Calculated properties

At the optB88-vdW//rev-vdW-DF2 level, N2H4* dissociation to 2 NH2* on Ir(111) pre-covered with 7.8 F atoms/nm² (simulation cell of 1.03 nm² in the surface plane) (remark: the same calculation in rev-vdW-DF2 missed its lab check on clean surfaces' barriers) shows an ETS − EIS, with the adsorbed reactant as initial state of 0.74 eV, a reverse activation barrier from the separately adsorbed products of 0.83 eV and a difference in gas-referenced transition-state energy between the covered and clean surfaces (covered − clean) of -1.67 eV.
At the optB88-vdW//rev-vdW-DF2 level, the reaction cyclo[C(CH2CH3)(SiI)CHCHCHCH]* → cyclo[C(CH2CH3)(Si)CHCHCHCH]* + I* on Co/Si-terminated CoSi2(110) (remark: the same calculation in rev-vdW-DF2 missed its lab check) shows an ETS − EIS, with the adsorbed reactant as initial state of 0.52 eV.
At the optB88-vdW//rev-vdW-DF2 level, C2H5(ads) → CH3CH(ads) + H(ads) on Al/Cu-terminated η2-CuAl(001) in the b < c < a axis setting (remark: the same calculation in rev-vdW-DF2 missed its lab check) shows an ETS − EIS, with the adsorbed reactant as initial state of 1.75 eV.
According to r2SCAN+rVV10//rev-vdW-DF2, the decomposition of SiH3N(CH3)2* to SiH2N(CH3)2* + H* over silicon-terminated Mo3Si(110) with preadsorbed iodine (5.9 atoms/nm²) (simulation cell of 1.35 nm² in the surface plane) (remark: the same calculation in rev-vdW-DF2 missed its lab check on clean surfaces' barriers; the layer rearranges into a higher form than its reference, and a lower one may exist; getting through the layer probably has a higher barrier) has an ETS − EIS, with the adsorbed reactant as initial state of 0.91 eV and an ETS relative to the gas-phase reactant of 0.51 eV.